| Formula | Space group | System | Theory | Remark | Result |
|---|---|---|---|---|---|
| CFe$_6$N$_2$ | #162 | P = 15 GPa | vdW-DF-cx | - | average DOS within approximately ±0.2 eV of the Fermi level 1.038 states/eV per atom; spin polarization near the Fermi level -43.52 %; maximum site-projected spin moment 1.264 Bohr magnetons |
| ordered Ta$_{0.8}$Nb$_{0.2}$Mo | #123 | - | DFT (PBEsol) | - | average DOS within approximately ±0.2 eV of the Fermi level 0.637 states/eV per atom |
| Ca$_2$O$_6$RuSc | #12 | - | DFT (PBEsol) | - | average DOS within approximately ±0.2 eV of the Fermi level 0.157 states/eV per atom; spin polarization near the Fermi level 39.91 % |
| AsIn$_4$N$_2$Sb | #25 | - | TM | - | average DOS within approximately ±0.2 eV of the Fermi level 0.203 states/eV per atom |
| A15 V3Pd | Pm-3n | - | DFT (r2SCAN) | - | average DOS within approximately ±0.2 eV of the Fermi level 1.502 states/eV per atom |
| Mn$_7$N$_2$Pd | #123 | - | BEEF-vdW | not the ground state; doubtful | average DOS within approximately ±0.2 eV of the Fermi level 0.907 states/eV per atom; spin polarization near the Fermi level -19.35 %; maximum site-projected spin moment 3.293 Bohr magnetons |
| Cu$_3$NiRu$_5$ | #44 | (001) plane strained biaxially by +0.5% | DFT (r2SCAN) | - | average DOS within approximately ±0.2 eV of the Fermi level 0.941 states/eV per atom; strain-induced change in total energy 0.770 meV per atom; average in-plane stress (tensile positive) 2.088 GPa |
| Ta5VCr2 | I4/mmm | +4.5% biaxial strain in the (110) plane | hybrid DFT (HSE06) | - | average DOS within approximately ±0.2 eV of the Fermi level 0.841 states/eV per atom; strain-induced change in total energy 62.57 meV per atom; average in-plane stress (tensile positive) 14.12 GPa |
| Fe$_6$NSc$_2$ | #123 | - | HLE17 | - | average DOS within approximately ±0.2 eV of the Fermi level 0.506 states/eV per atom; spin polarization near the Fermi level -72.41 %; maximum site-projected spin moment 2.496 Bohr magnetons |
| CoMn$_2$Pd$_3$ | #65 | fixed Mn$_2$CoNi$_3$ cell | DFT (PBEsol) | - | average DOS within approximately ±0.2 eV of the Fermi level 1.345 states/eV per atom; spin polarization near the Fermi level 26.95 %; maximum site-projected spin moment 2.335 Bohr magnetons |
| Ni5GaSe2 | I4/mmm | -3% biaxial strain in the (001) plane | hybrid DFT (HSE06) | - | average DOS within approximately ±0.2 eV of the Fermi level 0.253 states/eV per atom |
| C54 TiGe2 | Fddd | -0.5% biaxial strain in the (010) plane | DFT (PBEsol) | - | average DOS within approximately ±0.2 eV of the Fermi level 0.355 states/eV per atom; strain-induced change in total energy 0.905 meV per atom; average in-plane stress (tensile positive) -1.889 GPa |
| CoCu | #221 | - | r2SCAN+SOC | - | average DOS within approximately ±0.2 eV of the Fermi level 0.899 states/eV per atom; maximum site-projected spin moment 1.796 Bohr magnetons; magnitude of the largest atomic orbital magnetic moment 0.102 Bohr magnetons |
| IrMgSc$_2$ | #123 | (110) plane strained biaxially by +1% | vdW-DF-C09 | - | average DOS within approximately ±0.2 eV of the Fermi level 0.609 states/eV per atom; mean carrier speed at the Fermi energy 3.974 10⁵ m/s; strain-induced change in total energy 1.415 meV per atom; average in-plane stress (tensile positive) 1.048 GPa |
| Br$_3$Cd$_3$Sb | #221 | - | optB88-vdW | - | average DOS within approximately ±0.2 eV of the Fermi level 0.185 states/eV per atom; G$_{Hill}$ 17.54 GPa; Young's modulus (Voigt–Reuss–Hill average) 46.19 GPa; elastic constant C$_{11}$ 85.66 GPa; elastic constant C$_{12}$ 20.31 GPa; elastic constant C$_{44}$ 11.25 GPa |
| GeRu$_5$ | #65 | under +3% shear between [001] and [100] | DFT (PBEsol) | - | average DOS within approximately ±0.2 eV of the Fermi level 1.073 states/eV per atom; strain-induced change in total energy 7.749 meV per atom; shear stress σ$_s$ 6.046 GPa |